[PBEsol] ScTaO4 (Cmc21), -1.5% uniaxial strain along [010]: total energy per atom referenced to zero strain = 0.731 meV per atom, applied uniaxial stress (σ > 0 for tension) = -1.119 GPa
[PBE] ordered PbSe₀.₁₂₅Te₀.₈₇₅ (C2/m, monoclinic), +0.8% axial strain in the [010] direction: total energy per atom referenced to zero strain = 0.307 meV per atom, applied uniaxial stress (σ > 0 for tension) = 0.363 GPa
[GFN1-xTB (tight binding)] Ti2CN (Pmmn), -0.8% uniaxial strain along [100]: total energy per atom referenced to zero strain = 0.579 meV per atom, applied uniaxial stress (σ > 0 for tension) = -2.608 GPa
[PBEsol] wurtzite GaP (P63mc), +1% biaxial strain in the (0001) plane: total energy per atom referenced to zero strain = 2.499 meV per atom, average in-plane stress (tensile positive) = 1.893 GPa
[rigid-ion Morse (force field)] ordered Mg₀.₂₅Zn₀.₇₅O (Amm2, orthorhombic), +0.75% axial strain in the [001] direction: total energy per atom referenced to zero strain = 0.232 meV per atom, applied uniaxial stress (σ > 0 for tension) = 0.809 GPa
[PBEsol] Ga3AlN2P2 (Cmm2), +2.4% biaxial strain in the (001) plane: total energy per atom referenced to zero strain = 9.156 meV per atom, average in-plane stress (tensile positive) = 3.975 GPa
[PET-OMat-S (machine-learned potential)] CrHf4NbN6 (P-3m1), -1.2% uniaxial strain along [0001]: total energy per atom referenced to zero strain = 1.118 meV per atom, applied uniaxial stress (σ > 0 for tension) = -2.733 GPa
[EAM (force field)] PdPt₃Fe₁₂ (I4/mmm, tetragonal), +2% axial strain in the [001] direction: total energy per atom referenced to zero strain = 0.652 meV per atom, applied uniaxial stress (σ > 0 for tension) = 0.982 GPa
[r2SCAN] ordered Sn₀.₅Si₀.₅O₂ (Cmmm, orthorhombic), +0.8% axial strain in the [100] direction: total energy per atom referenced to zero strain = 0.762 meV per atom, applied uniaxial stress (σ > 0 for tension) = 3.440 GPa
[PET-OMAD-S (machine-learned potential)] Ta₃Hf₂V₃C₈ (Pm, monoclinic), (100)-plane biaxial strain: +3%, cell clamped out of plane: total energy per atom referenced to zero strain = 37.44 meV per atom, average in-plane stress (tensile positive) = 17.73 GPa
[MACE-MPA-0 (machine-learned potential)] Al₇Ni (C2/m, monoclinic), biaxially strained by -0.75% in the (001) plane: total energy per atom referenced to zero strain = 0.611 meV per atom, average in-plane stress (tensile positive) = -0.861 GPa
[PBE] hexagonal zinc telluride (P6₃mc, hexagonal), -2% axial strain in the [0001] direction: total energy per atom referenced to zero strain = 2.625 meV per atom, applied uniaxial stress (σ > 0 for tension) = -1.386 GPa
[PBEsol] BaSbCl (Cc, monoclinic), +1.5% axial strain in the [010] direction: total energy per atom referenced to zero strain = 0.140 meV per atom, applied uniaxial stress (σ > 0 for tension) = 0.127 GPa
[PBE] CdZnSeTe (R3m), -3.6% biaxial strain in the (10-10) plane, other dimensions held: total energy per atom referenced to zero strain = 27.86 meV per atom, average in-plane stress (tensile positive) = -4.426 GPa
[PBEsol] ordered InP₀.₂As₀.₈ (I-4m2, tetragonal), -1.5% axial strain in the [110] direction: total energy per atom referenced to zero strain = 0.937 meV per atom, applied uniaxial stress (σ > 0 for tension) = -0.681 GPa
[rigid-ion Morse (force field)] MgZrTiO5 (Amm2), +4.5% shear strain between [100] and [010]: total energy per atom referenced to zero strain = 5.820 meV per atom, σ_shear = 3.243 GPa
[PBEsol] MoW₂O₉ (Cmmm, orthorhombic), uniaxially strained by +2% along [010], zero transverse strain: total energy per atom referenced to zero strain = 6.434 meV per atom, applied uniaxial stress (σ > 0 for tension) = 7.176 GPa
[PET-OMat-S (machine-learned potential)] PbCdTe2 (R-3m), +1.5% biaxial strain in the (0001) plane, other dimensions held: total energy per atom referenced to zero strain = 4.084 meV per atom, average in-plane stress (tensile positive) = 1.300 GPa
[PET-OMat-S (machine-learned potential)] theta-Ga₂Cu, biaxially strained by +4.5% in the (001) plane: total energy per atom referenced to zero strain = 18.05 meV per atom, average in-plane stress (tensile positive) = 3.494 GPa
[rigid-ion Morse (force field)] Ti₂ZrBa₃O₉ (Amm2, orthorhombic), biaxially strained by +1% in the (001) plane (remark: doubtful): total energy per atom referenced to zero strain = 2.844 meV per atom, average in-plane stress (tensile positive) = 3.320 GPa
[PET-OMat-S (machine-learned potential)] CrNb₃Ti₂N₆ (P3m1, trigonal), -1% axial strain in the [11-20] direction: total energy per atom referenced to zero strain = 0.788 meV per atom, applied uniaxial stress (σ > 0 for tension) = -2.513 GPa
[PBEsol] NaCl-type tin selenide, uniaxially strained by +1.5% along [001], zero transverse strain: total energy per atom referenced to zero strain = 2.306 meV per atom, applied uniaxial stress (σ > 0 for tension) = 2.020 GPa
[EAM (force field)] ordered W₀.₇₅Mo₀.₂₅Fe₂ (P3m1, trigonal), biaxially strained by +2% in the (10-10) plane: total energy per atom referenced to zero strain = 12.53 meV per atom, average in-plane stress (tensile positive) = 7.698 GPa
[LDA] NaGe₅ (P-42₁m, tetragonal), -1% axial strain in the [110] direction (remark: doubtful): total energy per atom referenced to zero strain = 0.969 meV per atom
[PET-MAD-S 1.6 (machine-learned potential)] NbZrHfN₃ (I4mm, tetragonal), biaxially strained by +1% in the (001) plane: total energy per atom referenced to zero strain = 4.086 meV per atom, average in-plane stress (tensile positive) = 5.450 GPa
[PET-MAD-S 1.6+D3(BJ) (machine-learned potential)] half-Heusler TiCoSb (F-43m), -1.2% uniaxial strain along [110]: total energy per atom referenced to zero strain = 1.519 meV per atom, applied uniaxial stress (σ > 0 for tension) = -2.487 GPa
[PBEsol] CsRbSnI6 (F-43m), +0.75% biaxial strain in the (111) plane: total energy per atom referenced to zero strain = 0.344 meV per atom, average in-plane stress (tensile positive) = 0.171 GPa
[LAK] SnCuAg₂ (P2₁/m, monoclinic), biaxially strained by +1.5% in the (100) plane (remark: doubtful: it includes the strain energy of another functional's geometry): total energy per atom referenced to zero strain = -17.27 meV per atom
[PET-OMat-S (machine-learned potential)] CsAg3O2 (P-3m1), -1.6% biaxial strain in the (0001) plane: total energy per atom referenced to zero strain = 2.209 meV per atom, average in-plane stress (tensile positive) = -0.831 GPa
[MACE-MPA-0 (machine-learned potential)] Ga2BAs3 (Imm2), -2% biaxial strain in the (010) plane: total energy per atom referenced to zero strain = 7.040 meV per atom, average in-plane stress (tensile positive) = -2.825 GPa
[LDA] TiSnS3Se (P3m1), -1.5% biaxial strain in the (0001) plane: total energy per atom referenced to zero strain = 5.091 meV per atom, average in-plane stress (tensile positive) = -2.738 GPa
[GFN1-xTB (tight binding)] CaF2-type nickel disilicide, biaxially strained by +1.5% in the (001) plane: total energy per atom referenced to zero strain = 0.927 meV per atom, average in-plane stress (tensile positive) = 0.358 GPa